PBEsol+DMFT run on CdI2-type VI2 (P-3m1), +3% uniaxial strain along [1-100], other dimensions held finished: largest lasting moment of a d shell in the paramagnet = 3.025 μB, largest instantaneous moment of a d shell = 3.113 μB
PBEsol+DMFT run on Co3Ga2Ge (Cmmm), under +3.6% shear between [100] and [001] finished: largest lasting moment of a d shell in the paramagnet = 0.323 μB, largest instantaneous moment of a d shell = 1.377 μB, mass enhancement of the quasiparticles = 1.612
PBEsol+DMFT run on CoMn (Pm-3m) finished: largest lasting moment of a d shell in the paramagnet = 3.246 μB, largest instantaneous moment of a d shell = 3.474 μB
PBEsol+DMFT run on CrB-type vanadium monoboride, +2.4% (100) biaxial strain finished: largest lasting moment of a d shell in the paramagnet = 0.098 μB, largest instantaneous moment of a d shell = 1.769 μB, mass enhancement of the quasiparticles = 1.185
PBEsol+DMFT run on BaCoNiP2 (I-4m2) finished: largest lasting moment of a d shell in the paramagnet = 0.305 μB, largest instantaneous moment of a d shell = 1.437 μB, mass enhancement of the quasiparticles = 1.318
PBEsol+DMFT run on Sc3Ru3BP2 (P-62m) finished: largest lasting moment of a d shell in the paramagnet = 0.033 μB, largest instantaneous moment of a d shell = 1.472 μB, mass enhancement of the quasiparticles = 1.093
PBEsol+DMFT run on Lu2Pd2Si (Immm) finished: largest lasting moment of a d shell in the paramagnet = 0.021 μB, largest instantaneous moment of a d shell = 0.768 μB, mass enhancement of the quasiparticles = 1.007
PBEsol+DMFT run on W3ZrTi2N6 (P4/mmm) finished: largest lasting moment of a d shell in the paramagnet = 0.079 μB, largest instantaneous moment of a d shell = 1.441 μB, mass enhancement of the quasiparticles = 1.047
PBEsol+DMFT run on Ti6HfAl (P-6m2), +1% biaxial strain in the (0001) plane finished: largest lasting moment of a d shell in the paramagnet = 0.186 μB, largest instantaneous moment of a d shell = 1.673 μB, mass enhancement of the quasiparticles = 1.203
PBEsol+DMFT run on Ru5Cu3 (P-6m2) finished: largest lasting moment of a d shell in the paramagnet = 0.115 μB, largest instantaneous moment of a d shell = 1.577 μB, mass enhancement of the quasiparticles = 1.153
PBEsol+DMFT run on Ni6BiSb (Cmmm) finished: largest lasting moment of a d shell in the paramagnet = 0.117 μB, largest instantaneous moment of a d shell = 0.966 μB, mass enhancement of the quasiparticles = 1.512
PBEsol+DMFT run on Mo3Pt (Pm-3n), lattice fixed to that of Nb3Pt finished: largest lasting moment of a d shell in the paramagnet = 0.171 μB, largest instantaneous moment of a d shell = 1.820 μB, mass enhancement of the quasiparticles = 1.161
PBEsol+DMFT run on ZnNiSb2 (P-3m1) finished: largest lasting moment of a d shell in the paramagnet = 0.055 μB, largest instantaneous moment of a d shell = 0.954 μB, mass enhancement of the quasiparticles = 1.107
PBEsol+DMFT run on Ta3WNi2 (Fmm2) finished: largest lasting moment of a d shell in the paramagnet = 0.048 μB, largest instantaneous moment of a d shell = 1.087 μB, mass enhancement of the quasiparticles = 1.064
PBEsol+DMFT run on NbMoSeTe3 (P3m1), +1.5% (0001) biaxial strain finished: largest lasting moment of a d shell in the paramagnet = 0.327 μB, largest instantaneous moment of a d shell = 1.799 μB, mass enhancement of the quasiparticles = 1.203
PBEsol+DMFT run on Nb2CSb MAX phase (P63/mmc) finished: largest lasting moment of a d shell in the paramagnet = 0.088 μB, largest instantaneous moment of a d shell = 1.703 μB, mass enhancement of the quasiparticles = 1.084